Calculations on a neutral missing sodium atom (v_Na) in NaAg₃HfS₄ (P4̄3m, cubic) (36 atoms per supercell, pure elements as reference) with PET-OMat-S+D3(BJ) (machine-learned potential) yield a formation energy of 2.73 eV.

With LDA, we obtain for a neutral Al-on-As antisite in InAlAsSb (P3m1) (36-atom cell, from the pure elements) (remark: doubtful: it includes the strain energy of another functional's geometry) a formation energy of 2.39 eV.

Calculations on a neutral missing yttrium atom (v_Y) in Y₆In₂CO (Fm3̄m, cubic) (30 atoms per supercell, pure elements as reference) with vdW-DF2 (remark: doubtful: it includes the strain energy of another functional's geometry) yield a formation energy of 1.31 eV.

Calculations on a neutral missing ruthenium atom (v_Ru) (next to 4 Pt and 8 Ru) in Ru₅Pt₃ (Cmm2, orthorhombic) (32-atom host supercell, Ru-rich regime) with r²SCAN yield a formation energy of 1.38 eV.